{"formula": "LiBiS2", "sg": "R-3m, no. 166", "case": "+0.75% equibiaxial strain in (0001)", "xc": "LDA", "elastic strain energy [meV/atom]": 0.693, "mean in-plane normal stress in the tension-positive convention [GPa]": 0.839}
{"formula": "AlGa3GeAs2Se", "sg": "Cm", "xc": "r2SCAN", "volume [Å³/atom]": 23}
{"formula": "VPt2Al", "sg": "Fm-3m, no. 225", "case": "using the VNi2Al cell parameters", "xc": "r2SCAN", "mean distance to the closest neighbouring atom [angstrom]": 2.489, "mean distance between the platinum site and the 8 closest atoms [angstrom]": 2.489}
{"formula": "Ti2NiAl8", "sg": "P4/mmm, no. 123", "xc": "HSEsol", "D(E) averaged from about 0.4 eV below to about 0.4 eV above EF [states/eV per atom]": 0.361}
{"formula": "InGaAsP", "sg": "P-4m2, no. 115", "xc": "PBEsol", "enthalpy of formation [eV/atom]": -0.3}
{"formula": "WNbS2Se2", "sg": "P-6m2, no. 187", "xc": "HSE06+D3(BJ)", "remark": "without LO-TO splitting", "highest Γ-point phonon frequency [cm-1]": 440}
{"formula": "YV2Ga2", "sg": "I4/mmm, no. 139", "xc": "LAK", "remark": "doubtful: it includes the strain energy of another functional's geometry", "enthalpy of formation [eV/atom]": -0.3}
{"formula": "Hg3MoN4", "sg": "Pmn21, no. 31", "xc": "r2SCAN", "remark": "without LO-TO splitting", "highest Γ-point phonon frequency [cm-1]": 822}
{"formula": "ZrSe2", "sg": "R3m", "case": "on the lattice of MoSe2", "xc": "r²SCAN+D3(BJ)", "D(E) averaged from about 0.2 eV below to about 0.2 eV above EF [states/eV per atom]": 0.282, "average electron speed at the Fermi level [10⁵ m/s]": 2.662}
{"formula": "orthorhombic calcium zirconate", "xc": "PBEsol", "lowest ω_opt(Γ) (< 0 if imaginary) [cm-1]": 86.84, "average high-frequency dielectric constant": 4.679, "polarization-averaged long-wavelength refractive index": 2.163, "observed": "refractive index 2.05 (orthorhombic perovskite, at 589 nm, least principal value)"}
{"formula": "Sr2ZnO3", "sg": "Immm, no. 71", "xc": "PBEsol", "directional harmonic mean hole mass ⟨1/mh*⟩⁻¹ [m0]": 1.568, "Voigt–Reuss–Hill shear modulus [GPa]": 50.50, "E_Hill [GPa]": 129.9, "isotropic Poisson ratio (VRH)": 0.286, "aggregate compressional wave velocity VP [km s⁻¹]": 5.564}
{"formula": "AlB4N5", "sg": "R3m, no. 160", "case": "+1% equibiaxial strain in (0001)", "xc": "LMBJ", "calculated direct gap Eg,dir [eV]": 5.645}
{"formula": "CsCuF5", "sg": "Immm", "xc": "r2SCAN", "remark": "without LO-TO splitting", "highest Γ-point phonon frequency [cm-1]": 659}
{"formula": "ZrAs2O6F2", "sg": "P-3m1", "xc": "AK13", "average high-frequency dielectric constant": 2.830, "polarization-averaged long-wavelength refractive index": 1.682, "birefringence (ne − no)": -0.189}
{"formula": "Ga4TeS3H4", "sg": "P1, no. 1", "xc": "rMS-RPBEl", "remark": "doubtful: it includes the strain energy of another functional's geometry", "alloy formation enthalpy from the P1 parent compounds GaSH and GaTeH [meV/atom]": 27.95}
{"formula": "Ga4AlAs2P3", "sg": "Imm2, no. 44", "xc": "PET-OMat-S (machine-learned potential)", "ΘD (elastic) [K]": 385.0}
{"formula": "Cd2ZnHgTe4", "sg": "Pm, no. 6", "xc": "OFR2", "directional harmonic mean hole mass ⟨1/mh*⟩⁻¹ [m0]": 0.162}
{"formula": "HgCd4STe4", "sg": "R3m", "case": "-0.8% biaxial strain in the (0001) plane", "xc": "r2SCAN", "a-axis length [angstrom]": 4.511, "c-axis lattice parameter [angstrom]": 56.00, "ρ [g/cm³]": 6.022, "mean distance to the closest neighbouring atom [angstrom]": 2.741, "shortest bond length from Hg to its first coordination sphere [angstrom]": 2.809, "maximum first-shell Hg–neighbour separation r_max [angstrom]": 2.821}
{"formula": "NiZrO3", "sg": "R-3", "case": "+1% biaxial strain in the (10-10) plane", "xc": "PBEsol", "calculated electronic band gap [eV]": 1.0}
{"formula": "CsNa2As", "sg": "R-3m, no. 166", "xc": "LDA", "enthalpy of formation [eV/atom]": -0.4}
{"formula": "Ti2SSeTe2", "sg": "Pm, no. 6", "xc": "BEEF-vdW", "volume [Å³/atom]": 26}
{"formula": "MgGa3", "sg": "Pm-3m, no. 221", "xc": "vdW-DF-cx", "volume [Å³/atom]": 19}
{"formula": "AlSiS3", "sg": "P-31m, no. 162", "xc": "HSE06", "ρ [g/cm³]": 2.614, "mean distance to the closest neighbouring atom [angstrom]": 2.202, "a-axis length [angstrom]": 5.959, "c-axis lattice parameter [angstrom]": 6.248, "avg. NN distance (S) [angstrom]": 2.151}
{"formula": "rock-salt cadmium oxide", "xc": "HSE06", "calculated direct gap Eg,dir [eV]": 2.150, "observed": "smallest direct gap 2.35 eV (295 K)"}